With EAM (force field), we obtain for tetragonal Fe2Pt3Ni in P4/mmm (remark: without LO-TO splitting) a highest phonon wavenumber at q = 0 (without LO–TO splitting) of 239 1/cm. With PET-MAD-S 1.6 (machine-learned potential), we obtain for monoclinic Tl6SePo2 in C2/m (remark: without LO-TO splitting) a highest phonon wavenumber at q = 0 (without LO–TO splitting) of 116 1/cm. Calculations on tetragonal Co4Pt3Pd2Ni in P4/mmm with r2SCAN (remark: without LO-TO splitting) yield a highest phonon wavenumber at q = 0 (without LO–TO splitting) of 250 1/cm. Calculations on tetragonal Co4Pt3 in I4/mmm with PBEsol (remark: without LO-TO splitting) yield a highest phonon wavenumber at q = 0 (without LO–TO splitting) of 276 1/cm. With SevenNet-l3i5 (machine-learned potential), we obtain for tetragonal Sc5ZrAu4 in P4/mmm (remark: without LO-TO splitting) a highest phonon wavenumber at q = 0 (without LO–TO splitting) of 225 1/cm. With PET-OMat-S (machine-learned potential), we obtain for cubic Cs2NaTiCl6 in Fm-3m (remark: without LO-TO splitting) a highest phonon wavenumber at q = 0 (without LO–TO splitting) of 277 1/cm. With PBEsol, we obtain for Rh2B in Pnnm (remark: without LO-TO splitting) a highest phonon wavenumber at q = 0 (without LO–TO splitting) of 621 1/cm. Calculations on Cd3ZnS2Te2 in P3m1 with MACE-MPA-0+D3(BJ) (machine-learned potential) (remark: without LO-TO splitting) yield a highest phonon wavenumber at q = 0 (without LO–TO splitting) of 273 1/cm. Calculations on TeSeF in P-1 with rVV10 (remark: without LO-TO splitting) yield a highest phonon wavenumber at q = 0 (without LO–TO splitting) of 239 1/cm. With PBEsol, we obtain for B4CO4 in I-4 (remark: without LO-TO splitting) a highest phonon wavenumber at q = 0 (without LO–TO splitting) of 1159 1/cm. Calculations on Sc4ZrN4 in I4/m with PBEsol (remark: without LO-TO splitting) yield a highest phonon wavenumber at q = 0 (without LO–TO splitting) of 545 1/cm. With PBEsol, we obtain for tetragonal Ba4InO in I41/a (remark: without LO-TO splitting) a highest phonon wavenumber at q = 0 (without LO–TO splitting) of 254 1/cm. With MACE-MPA-0 (machine-learned potential), we obtain for tetragonal TiRhCu2 in I4/mmm (remark: without LO-TO splitting) a highest phonon wavenumber at q = 0 (without LO–TO splitting) of 260 1/cm. With PBEsol, we obtain for orthorhombic Mg2CdZn2Se5 in Imm2 (remark: without LO-TO splitting) a highest phonon wavenumber at q = 0 (without LO–TO splitting) of 303 1/cm. With rVV10, we obtain for rhombohedral Pt3PdSe8 in R-3m (remark: without LO-TO splitting) a highest phonon wavenumber at q = 0 (without LO–TO splitting) of 220 1/cm. Calculations on rhombohedral ScSbSe3 in R3m with PET-OMAD-S+D3(BJ) (machine-learned potential) (remark: without LO-TO splitting) yield a highest phonon wavenumber at q = 0 (without LO–TO splitting) of 272 1/cm. Calculations on Pt5Ag6 in C2/m with PET-OMAD-S (machine-learned potential) (remark: without LO-TO splitting) yield a highest phonon wavenumber at q = 0 (without LO–TO splitting) of 187 1/cm. Calculations on tetragonal Ti3RuZn2 in P4/mmm with PBEsol (remark: without LO-TO splitting) yield a highest phonon wavenumber at q = 0 (without LO–TO splitting) of 308 1/cm. Calculations on FrNa2Bi in Pmmn with PBEsol (remark: without LO-TO splitting) yield a highest phonon wavenumber at q = 0 (without LO–TO splitting) of 177 1/cm. With PET-OMat-S (machine-learned potential), we obtain for tetragonal Pt4Pd5Zn4 in I4/m (remark: without LO-TO splitting) a highest phonon wavenumber at q = 0 (without LO–TO splitting) of 209 1/cm. With PBEsol, we obtain for Ni2Sn3 in R-3c (remark: without LO-TO splitting) a highest phonon wavenumber at q = 0 (without LO–TO splitting) of 244 1/cm. With PET-MAD-S 1.6+D3(BJ) (machine-learned potential), we obtain for tetragonal In2Ga2BAs5 in I-4m2 (remark: without LO-TO splitting) a highest phonon wavenumber at q = 0 (without LO–TO splitting) of 548 1/cm. With rVV10, we obtain for rhombohedral Sr2TeBr2 in R-3m (remark: without LO-TO splitting) a highest phonon wavenumber at q = 0 (without LO–TO splitting) of 156 1/cm. Calculations on rhombohedral CsLaTe2 in R-3m with SevenNet-0 (machine-learned potential) (remark: without LO-TO splitting) yield a highest phonon wavenumber at q = 0 (without LO–TO splitting) of 112 1/cm.